First-principles data

Crystal & System & Functional & Remark & Result \\
\hline
gas-phase reaction Ru(C2H5)Cp(CO) + SiH(OSiH3)3 → RuH(Si(OSiH3)3)(C2H5)Cp(CO) & second reactant: a molecular model of a hydride; surface modeled: silica & ωB97X-D3(BJ) & the bond is only partly broken in the product & q$_{Hirshfeld}$(Ru) in the product 0.31 e \\
gas-phase addition reaction of RuO$_{4}$ with SiH$_{2}$Cl$_{2}$ giving RuO$_{3}$(SiH$_{2}$ClO)Cl & - & ωB97X-D3(BJ) & a species has a lower, rearranged form & q$_{Hirshfeld}$(Ru) in the product 1.02 e; q$_{Hirshfeld}$(Si) in the product 0.39 e \\
gas-phase reaction RuO4 + Si(NH2)4 → RuO3(NHSi(NH2)3)(OH) & second reactant: a molecular model of an amino group; surface modeled: silicon nitride & ωB97X-D3(BJ) & a species has a lower, rearranged form & q$_{Hirshfeld}$(Ru) in the product 1.00 e \\
gas-phase oxidative addition Ru(dmbd)(CO)2 + Si2H6 → Ru(SiH3)2(dmbd)(CO)2 & dmbd: 2,3-dimethylbutadiene & ωB97X-D3(BJ) & the bond is only partly broken in the product & q$_{Hirshfeld}$(Ru) in the product 0.24 e \\
the gas-phase oxidative addition Ru(C6H6) + NH3 → RuH(C6H6)(NH2) & - & ωB97X-D3(BJ) & - & q$_{Hirshfeld}$(Ru) in the product 0.30 e \\
gas-phase addition reaction of RuO$_{4}$ with HCHO giving RuO$_{2}$(HCOO)(OH) & - & ωB97X-D3(BJ) & - & q$_{Hirshfeld}$(Ru) in the product 0.90 e; q$_{Hirshfeld}$(C) in the product 0.18 e \\
the gas-phase oxidative addition Ru(acac)2(CO) + NH3 → RuH(acac)2(NH2)(CO) & acac: acetylacetonate & ωB97X-D3(BJ) & a species has a lower, rearranged form; the path may end in a higher isomer of the product & q$_{Hirshfeld}$(Ru) in the product 0.55 e \\
the gas-phase reaction Ru(chd)(CO)2 + C6H5OH → RuH(OC6H5)(chd)(CO)2 & second reactant: a molecular model of a phenolic hydroxyl; surface modeled: an oxidised carbon mask, or a resist; chd: 1,3-cyclohexadiene & ωB97X-D3(BJ) & - & q$_{Hirshfeld}$(Ru) in the product 0.34 e \\
the gas-phase oxidative addition Ru(CO)4 + HI → RuHI(CO)4 & - & ωB97X-D3(BJ) & - & q$_{Hirshfeld}$(Ru) in the product 0.21 e \\